DFT results

compound & symmetry & theory & result \\
\hline
tetragonal Cs2Ba3Mo3Re2O20 & I-42d, #122 & r2SCAN meta-GGA & density 4.99 g/cm³; energy above competing phases 22 meV/atom; cohesive energy 5.67 eV/atom \\
AgGa7Ti8O28 & P1 & HSE06 hybrid DFT & net moment 0.00 μB/atom \\